{"formula": "the reactant complex of the gas-phase protolysis NbF5 + N2H4 → Nb(NH2NH)F4 + HF", "case": "singlet", "xc": "ωB97X-D3(BJ)", "ΔS(298 K, 1 bar) relative to separated reactants [J/(mol K)]": -153.6, "Σq_Hirshfeld (atoms of reactant 1) [e]": -0.25}
{"formula": "post-reaction complex for the gas-phase ligand metathesis ZrCl₄ + Zn(C₂H₅)₂ → Zr(C₂H₅)Cl₃ + Zn(C₂H₅)Cl", "case": "singlet state", "xc": "ωB97X-D3(BJ)", "ΔS(298 K, 1 bar) relative to separated reactants [J/(mol K)]": -164.1, "length of the extra zirconium-carbon bond connecting the two reaction partners [Å]": 2.66, "Mayer bond order (MBO) of the additional Zr–C bond linking the reactants": 0.20, "length of the extra zirconium-hydrogen bond connecting the two reaction partners [Å]": 2.31, "Mayer bond order (MBO) of the additional Zr–H bond linking the reactants": 0.15, "length of the extra chlorine-zinc bond connecting the two reaction partners [Å]": 2.34}
{"formula": "reactant complex of the gas-phase abstraction Pt(MeCp)(CH3)3 + H → Pt(cyclo[C(CH2)CHCHCHCH])(CH3)3 + H2", "case": "doublet state", "xc": "ωB97X-D3(BJ)", "ΔS(298 K, 1 bar) relative to separated reactants [J/(mol K)]": -52.9, "Σq_Hirshfeld (atoms of reactant 1) [e]": 0.00, "net spin population on the first reactant fragment": 0.01}
{"formula": "product complex of the gas-phase ligand exchange Pt(MeCp)(CH3)3 + AlI3 → Pt(MeCp)(CH3)2I + Al(CH3)I2", "case": "singlet state", "xc": "ωB97X-D3(BJ)", "ΔS(298 K, 1 bar) relative to separated reactants [J/(mol K)]": -197.5, "Σq_Hirshfeld (atoms of reactant 1) [e]": 0.18}
{"formula": "reactant complex of the gas-phase reaction Mo(N(CH3)2)4 + SiH3OH → Mo(N(CH3)2)3(OSiH3) + HN(CH3)2", "case": "singlet; second reactant: a molecular model of a lone silanol, in its smallest model; surface modeled: silica", "xc": "ωB97X-D3(BJ)", "ΔS(298 K, 1 bar) relative to separated reactants [J/(mol K)]": -206.6, "length of the extra nitrogen-silicon bond connecting the two reaction partners [Å]": 2.03, "Mayer bond order (MBO) of the additional N–Si bond linking the reactants": 0.55, "Σq_Hirshfeld (atoms of reactant 1) [e]": 0.17}
{"formula": "pre-reaction complex of the gas-phase protolysis MoF₆ + N₂H₄ → Mo(NH₂NH)F₅ + HF", "case": "singlet state", "xc": "ωB97X-D3(BJ)", "ΔS(298 K, 1 bar) relative to separated reactants [J/(mol K)]": -165.3, "Σq_Hirshfeld (atoms of reactant 1) [e]": -0.30}
{"formula": "an intermediate of the gas-phase reaction Si(OCH3)3(CH2CH2CH3) + Si(NH2)4 → Si(NH2)(OCH3)2(CH2CH2CH3) + Si(NH2)3(OCH3)", "case": "singlet, with both the old and the new bonds; second reactant: a molecular model of an amino group; surface modeled: silicon nitride", "xc": "ωB97X-D3(BJ)", "ΔS(298 K, 1 bar) relative to separated reactants [J/(mol K)]": -215.8, "Σq_Hirshfeld (atoms of reactant 1) [e]": -0.10}
{"formula": "post-reaction complex for the gas-phase ligand metathesis SiF₄ + AlH(CH₃)₂ → SiHF₃ + Al(CH₃)₂F", "case": "singlet state", "xc": "ωB97X-D3(BJ)", "ΔS(298 K, 1 bar) relative to separated reactants [J/(mol K)]": -140.7, "length of the extra fluorine-aluminum bond connecting the two reaction partners [Å]": 2.03, "Mayer bond order (MBO) of the additional F–Al bond linking the reactants": 0.31, "Σq_Hirshfeld (atoms of reactant 1) [e]": -0.14}
{"formula": "pre-reaction complex of the gas-phase protolysis RhF₆ + N₂H₄ → Rh(NH₂NH)F₅ + HF", "case": "multiplicity = 4", "xc": "ωB97X-D3(BJ)", "ΔS(298 K, 1 bar) relative to separated reactants [J/(mol K)]": -125.1, "length of the extra fluorine-hydrogen bond connecting the two reaction partners [Å]": 1.57, "Mayer bond order (MBO) of the additional F–H bond linking the reactants": 0.14, "Σq_Hirshfeld (atoms of reactant 1) [e]": -0.61, "net spin population on the first reactant fragment": 2.00}
{"formula": "reactant complex for gas-phase abstraction from Al(C₂H₅)₃ by OH to give Al(CH₃CH)(C₂H₅)₂ and H₂O", "case": "doublet state", "xc": "ωB97X-D3(BJ)", "ΔS(298 K, 1 bar) relative to separated reactants [J/(mol K)]": -124.4, "length of the extra aluminum-oxygen bond connecting the two reaction partners [Å]": 1.73, "Mayer bond order (MBO) of the additional Al–O bond linking the reactants": 1.17, "Σq_Hirshfeld (atoms of reactant 1) [e]": 0.27, "net spin population on the first reactant fragment": 0.97}
{"formula": "reactant complex of the gas-phase abstraction Ir(EtCp)(chd) + OH → Ir(cyclo[C(CHCH3)CHCHCHCH])(chd) + H2O", "case": "doublet; chd: 1,3-cyclohexadiene", "xc": "ωB97X-D3(BJ)", "ΔS(298 K, 1 bar) relative to separated reactants [J/(mol K)]": -137.9, "length of the extra iridium-oxygen bond connecting the two reaction partners [Å]": 2.06, "Mayer bond order (MBO) of the additional Ir–O bond linking the reactants": 0.82, "Σq_Hirshfeld (atoms of reactant 1) [e]": 0.28, "net spin population on the first reactant fragment": 0.90}
{"formula": "product complex of the gas-phase protolysis Al(N(CH3)2)3 + HCl → Al(N(CH3)2)2Cl + HN(CH3)2", "case": "singlet state", "xc": "ωB97X-D3(BJ)", "ΔS(298 K, 1 bar) relative to separated reactants [J/(mol K)]": -134.9, "Σq_Hirshfeld (atoms of reactant 1) [e]": 0.13}
{"formula": "the reactant complex of the gas-phase oxidative addition Ir(C2H4)(acac) + NH3 → IrH(C2H4)(acac)(NH2)", "case": "singlet; acac: acetylacetonate", "xc": "ωB97X-D3(BJ)", "ΔS(298 K, 1 bar) relative to separated reactants [J/(mol K)]": -149.3, "Σq_Hirshfeld (atoms of reactant 1) [e]": -0.29}
{"formula": "the reactant complex of the gas-phase protolysis InF3 + HCl → InClF2 + HF", "case": "singlet", "xc": "ωB97X-D3(BJ)", "ΔS(298 K, 1 bar) relative to separated reactants [J/(mol K)]": -113.7, "Σq_Hirshfeld (atoms of reactant 1) [e]": -0.22}
{"formula": "pre-reaction complex of the gas-phase ligand exchange RuF₅ + BH₃ → RuHF₄ + BH₂F", "case": "multiplicity = 4", "xc": "ωB97X-D3(BJ)", "ΔS(298 K, 1 bar) relative to separated reactants [J/(mol K)]": -112.2, "Σq_Hirshfeld (atoms of reactant 1) [e]": -0.24, "net spin population on the first reactant fragment": 2.09}
{"formula": "an intermediate of the gas-phase ligand exchange ZrCl4 + BH3 → ZrHCl3 + BH2Cl", "case": "singlet, with both the old and the new bonds", "xc": "ωB97X-D3(BJ)", "ΔS(298 K, 1 bar) relative to separated reactants [J/(mol K)]": -137.2, "length of the extra zirconium-boron bond connecting the two reaction partners [Å]": 2.41, "Mayer bond order (MBO) of the additional Zr–B bond linking the reactants": 0.36, "length of the extra zirconium-hydrogen bond connecting the two reaction partners [Å]": 2.17, "Mayer bond order (MBO) of the additional Zr–H bond linking the reactants": 0.22, "Σq_Hirshfeld (atoms of reactant 1) [e]": 0.10}
{"formula": "post-reaction complex for the gas-phase ligand metathesis Ta(CH₃)₃Cl₂ + AlH₃ → TaH(CH₃)₂Cl₂ + AlH₂(CH₃)", "case": "singlet state", "xc": "ωB97X-D3(BJ)", "ΔS(298 K, 1 bar) relative to separated reactants [J/(mol K)]": -145.6, "length of the extra tantalum-aluminum bond connecting the two reaction partners [Å]": 2.98, "Mayer bond order (MBO) of the additional Ta–Al bond linking the reactants": 0.29, "length of the extra tantalum-hydrogen bond connecting the two reaction partners [Å]": 1.86, "Mayer bond order (MBO) of the additional Ta–H bond linking the reactants": 0.55, "length of the extra chlorine-aluminum bond connecting the two reaction partners [Å]": 2.26}
{"formula": "reactant complex of the gas-phase ligand exchange ScCp3 + AlH3 → ScHCp2 + AlH2Cp", "case": "singlet state", "xc": "ωB97X-D3(BJ)", "ΔS(298 K, 1 bar) relative to separated reactants [J/(mol K)]": -139.7, "Σq_Hirshfeld (atoms of reactant 1) [e]": 0.35}
{"formula": "complex of TaCl₄ with SiH₃Cl produced in the gas-phase abstraction reaction between TaCl₅ and SiH₃", "case": "doublet state", "xc": "ωB97X-D3(BJ)", "ΔS(298 K, 1 bar) relative to separated reactants [J/(mol K)]": -124.1, "Σq_Hirshfeld (atoms of reactant 1) [e]": -0.18, "net spin population on the first reactant fragment": 0.99}
{"formula": "an intermediate of the gas-phase ligand exchange VOCl3 + BH3 → VH(O)Cl2 + BH2Cl", "case": "singlet, with both the old and the new bonds", "xc": "ωB97X-D3(BJ)", "ΔS(298 K, 1 bar) relative to separated reactants [J/(mol K)]": -137.7, "length of the extra vanadium-boron bond connecting the two reaction partners [Å]": 2.54, "Mayer bond order (MBO) of the additional V–B bond linking the reactants": 0.27, "Σq_Hirshfeld (atoms of reactant 1) [e]": 0.13}
{"formula": "reactant complex of the gas-phase reaction HfCpCl3 + Si(NH2)4 → Hf(NHSi(NH2)3)Cl3 + CpH", "case": "singlet; second reactant: a molecular model of an amino group; surface modeled: silicon nitride", "xc": "ωB97X-D3(BJ)", "ΔS(298 K, 1 bar) relative to separated reactants [J/(mol K)]": -204.8, "length of the extra hafnium-nitrogen bond connecting the two reaction partners [Å]": 2.37, "Mayer bond order (MBO) of the additional Hf–N bond linking the reactants": 0.43, "Σq_Hirshfeld (atoms of reactant 1) [e]": -0.35}
{"formula": "reactant complex of the gas-phase reaction HfCp2Cl2 + HOSiH2OSiH2OH → Hf(OSiH2OSiH2OH)Cp2Cl + HCl", "case": "singlet; path: proton relay through the neighboring OH; second reactant: a molecular model of a pair of neighbouring silanols; surface modeled: silica", "xc": "ωB97X-D3(BJ)", "ΔS(298 K, 1 bar) relative to separated reactants [J/(mol K)]": -184.9, "Σq_Hirshfeld (atoms of reactant 1) [e]": 0.13}
{"formula": "reactant complex of the gas-phase oxidative addition Ir(acac)(CO) + NH3 → IrH(acac)(NH2)(CO)", "case": "singlet; acac: acetylacetonate", "xc": "ωB97X-D3(BJ)", "ΔS(298 K, 1 bar) relative to separated reactants [J/(mol K)]": -153.2, "Σq_Hirshfeld (atoms of reactant 1) [e]": -0.30}
{"formula": "intermediate species in the vapor-phase ligand exchange of ZnCl₂ with AlI₃ producing ZnClI and AlClI₂", "case": "singlet, with both the reactant and the product bonds", "xc": "ωB97X-D3(BJ)", "ΔS(298 K, 1 bar) relative to separated reactants [J/(mol K)]": -150.8, "length of the extra zinc-iodine bond connecting the two reaction partners [Å]": 2.69, "Mayer bond order (MBO) of the additional Zn–I bond linking the reactants": 0.58, "Σq_Hirshfeld (atoms of reactant 1) [e]": -0.08}